Calculated properties

| Compound | Symmetry | System | Method | ΔEf [eV] |
|---|---|---|---|---|
| cubic ordered In0.25Ga0.75Sb | P-43m, #215 | neutral In vacancy (VIn), In-rich conditions | r2SCAN+rVV10 | 2.0 |